Calculated properties

LaAlSe2 (Pm, #6), at 600 K; DFT (r2SCAN); cubic forces at classical thermal displacements percent of harmonic 26; four phonon percent of heat carrying phonons scattering 13; tunnelling percent of conductivity 3
NbOBr2 (C2, #5), at 300 K; r2SCAN+rVV10; cubic forces at classical thermal displacements percent of harmonic 18; four phonon percent of heat carrying phonons scattering 13; tunnelling percent of conductivity 3
monoclinic Y2O3 (C2/m), at 300 K; DFT (r2SCAN); cubic forces at classical thermal displacements percent of harmonic 14; four phonon percent of heat carrying phonons scattering 11; tunnelling percent of conductivity 13
Ba4Ga6O12S (I-43m), at 300 K; DFT (r2SCAN); cubic forces at classical thermal displacements percent of harmonic 17; four phonon percent of heat carrying phonons scattering 18; tunnelling percent of conductivity 34
Ca5Sb2Te2 (Cmce, #64), at 300 K; r2SCAN+rVV10; cubic forces at classical thermal displacements percent of harmonic 18; four phonon percent of heat carrying phonons scattering 10; tunnelling percent of conductivity 17
rhombohedral B13C2, at 600 K; DFT (r2SCAN); cubic forces at classical thermal displacements percent of harmonic 20; four phonon percent of heat carrying phonons scattering 4; tunnelling percent of conductivity 2
BaPdSe2 (Cmcm, #63), at 300 K; r2SCAN+rVV10; cubic forces at classical thermal displacements percent of harmonic 22; four phonon percent of heat carrying phonons scattering 16; tunnelling percent of conductivity 6
Mg2GaO2(BO3) (Pbam, #55), at 300 K; DFT (r2SCAN); cubic forces at classical thermal displacements percent of harmonic 13; four phonon percent of heat carrying phonons scattering 5; tunnelling percent of conductivity 7
Cr3(PO4)2 (P21/c), at 300 K; r2SCAN+U; cubic forces at classical thermal displacements percent of harmonic 13; four phonon percent of heat carrying phonons scattering 9; tunnelling percent of conductivity 6
Ru2O5 (C2/m, #12), at 600 K; DFT (r2SCAN); cubic forces at classical thermal displacements percent of harmonic 21; four phonon percent of heat carrying phonons scattering 10; tunnelling percent of conductivity 2
Ga2TeSeS (Cc, #9), at 300 K; r2SCAN+rVV10; cubic forces at classical thermal displacements percent of harmonic 18; four phonon percent of heat carrying phonons scattering 13; tunnelling percent of conductivity 1
MnCrGeO6 (P42nm), at 300 K; r2SCAN+U; cubic forces at classical thermal displacements percent of harmonic 12; four phonon percent of heat carrying phonons scattering 2; tunnelling percent of conductivity 2
Rb2TiTeO6 (R3, #146), at 600 K; DFT (r2SCAN); cubic forces at classical thermal displacements percent of harmonic 20; four phonon percent of heat carrying phonons scattering 14; tunnelling percent of conductivity 22
NiCoGaO4 (P4122, #91), at 600 K; r2SCAN+U; cubic forces at classical thermal displacements percent of harmonic 21; four phonon percent of heat carrying phonons scattering 4; tunnelling percent of conductivity 3
Sr3TaAs3O (Pnma), at 600 K; r2SCAN+rVV10; cubic forces at classical thermal displacements percent of harmonic 24; four phonon percent of heat carrying phonons scattering 10; tunnelling percent of conductivity 11
SrCa3Ge2 (Pmc21, #26), at 300 K; DFT (r2SCAN); cubic forces at classical thermal displacements percent of harmonic 17; four phonon percent of heat carrying phonons scattering 11; tunnelling percent of conductivity 15